Compound & Symmetry & Case & Functional & Remark & Result & lab value \\
\hline
WTiC$_{2}$ & - & (11-20)-cut slab, film thickness ~8 Å, {110}-oriented with respect to the parent cubic axes & RPBE & - & density of states within about 0.2 eV of the Fermi level 0.506 states/eV per atom & - \\
MoSeTe & #51 & - & PBE+D3(BJ) & - & formation energy -0.46 eV/atom & - \\
NbTi$_{7}$Si$_{8}$ & #47 & Zr at the Ti position (site 2 of 5), 1-in-14 replacement & DFT-PBE & - & density of states within about 0.4 eV of the Fermi level 0.628 states/eV per atom & - \\
In$_{2}$GaAlAs$_{2}$P$_{2}$ & #25 & - & r2SCAN+D4 & - & bulk modulus 73 GPa & - \\
RbMgBO$_{3}$ & #194 & Ge at the B position, 1-in-6 replacement & PBEsol+D3 & - & net spin moment of the cell 1 μB; largest spin moment on one atom 0.439 μB & - \\
CaInAs & #160 & - & DFT-PBEsol & - & volume 26.6 Å³/atom & - \\
hexagonal close-packed ruthenium (10-10) surface & - & film thickness 7.0 Å & DFT-PBE & - & density of states within about 0.2 eV of the Fermi level 1.382 states/eV per atom & - \\
In$_{4}$AlGa$_{3}$O$_{12}$ & #146 & - & MACE-MPA-0 (machine-learned potential) & doubtful: the cell and its end members may not have kept one structure & energy of mixing from InAlO3 and InGaO3 in the R3c structure 2.731 meV/atom & - \\
SrZn2Sb2 & P-3m1 & (11-20) surface, 4.6 Å film & r2SCAN+D4 & doubtful: it includes the strain energy of another functional's geometry & surface energy 0.52 J/m2 & - \\
SnSSe & #11 & atomically thin sheet, 1L & HSE06@PBE & - & ionization energy 6.64 eV & - \\
zinc-blende aluminum phosphide & #216 & - & DFT-PBEsol & - & volume 20.5 Å³/atom & - \\
GeSe$_{2}$ (germanium diselenide) & - & (110)-cut slab, ~7 Å thick, outermost Se replaced by S & DFT (LDA) & - & density of states at the Fermi level 0.365 states/eV per atom & - \\
L12 AuPd3 & Pm-3m & (111) surface, 11.3 Å film & DFT-PBE & doubtful & density of states within about 0.2 eV of the Fermi level 1.446 states/eV per atom & - \\
Ga4TeSe2S & P3m1 & neutral S-on-Ga antisite (site 3 of 4), 32-atom cell, from the pure elements & PBE+D3(BJ) & doubtful & formation energy 2.02 eV & - \\
SnGe$_{2}$SiO$_{8}$ & #6 & - & rigid-ion Morse (force field) & - & volume 9.7 Å³/atom & - \\
In$_{3}$PAsSb (010) surface & #44 & film thickness 6.5 Å & MACE-MPA-0 (machine-learned potential) & - & surface energy 0.45 J/m2 & - \\
Ir (iridium) & - & (111)-cut slab, ~11 Å thick, outermost Ir replaced by Pd & vdW-DF & - & density of states within about 0.2 eV of the Fermi level 1.140 states/eV per atom & - \\
Sc3Y2AlN6 & C2 & - & PET-OMat-S+D3(BJ) (machine-learned potential) & - & volume 11.9 Å³/atom & - \\
GaSb (gallium antimonide) & - & (100)-cut slab, film thickness ~11 Å & rev-vdW-DF2 & - & lattice constant a 3.085 Å; lattice constant b 5.440 Å; mean distance to the nearest neighbour 2.864 Å; height between the outermost atoms 9.368 Å & - \\
ordered Hf$_{0.5}$Zr$_{0.5}$O$_{2}$ (100) surface & #59 & film thickness 5.4 Å & DFT-PBEsol & - & theoretical smallest direct gap 2.541 eV & - \\
GaAlInP$_{3}$ (11-20) surface & #156 & film thickness 9.9 Å & hybrid DFT (HSE06) & - & ionization energy 5.85 eV & - \\
Mg$_{3}$SSe$_{2}$ (11-20) surface & #156 & film thickness 8.3 Å & DFT (r2SCAN) & - & theoretical band gap 3.51 eV & - \\
Ni$_{3}$C (nickel carbide) & #167 & Au at the Ni position, 1-in-24 replacement & DFT-PBEsol & - & substitution energy 1.62 eV & - \\
stishovite (silica) & #136 & (100) slab, film thickness 8.4 Å & DFT-PBEsol & - & electron affinity 4.04 eV & SiO2 (amorphous): electron affinity 0.9 eV (298 K) \\
PtAu & P4/mmm & - & DFT (LDA) & - & bulk modulus 236 GPa & - \\
ordered W$_{0.5}$Mo$_{0.5}$O$_{3}$ & #99 & biaxially strained by -1.5% in the (001) plane & DFT-PBE & - & lattice constant a 5.251 Å; lattice constant c 4.170 Å & - \\
InGa$_{2}$AlSb$_{4}$ & #160 & - & DFT-PBEsol & - & lattice constant a 4.406 Å; lattice constant c 43.18 Å & - \\
Ge$_{5}$Si$_{7}$ & #156 & neutral Ge on the Si site (site 4 of 7), 48 atoms/cell & PBE0@PBE & doubtful: the k-points may have missed a band edge, or a crossing of bands & theoretical widest gap near the Fermi level 1.643 eV; theoretical gap between filled and empty levels 1.643 eV & - \\
B3 titanium carbide (110) surface & - & film thickness 8.3 Å & DFT (LDA) & doubtful: it includes the strain energy of another functional's geometry & surface energy 2.21 J/m2 & TiC (Fm-3m): mean surface energy 1.19 J/m² (polycrystal) \\
NbVP$_{2}$ (010) surface & #44 & film thickness 6.6 Å & DFT-PBE & - & mean distance to the nearest neighbour 2.430 Å; distance between the film's outermost nuclei 5.516 Å; shortest distance between two atoms 2.354 Å & - \\
bcc niobium (111) surface & - & film thickness 3.8 Å & PET-OMat-S (machine-learned potential) & - & surface energy 2.30 J/m2 & Nb (Im-3m): mean surface energy 2.1 J/m² (high temperature, near melting point) \\
Ge & P43212 & neutral Ge vacancy (site 1 of 2), 24-atom cell & B3LYP & doubtful: the step to a band edge, which was taken from another method's bands, may not hold here & theoretical gap between filled and empty levels 0.000 eV & - \\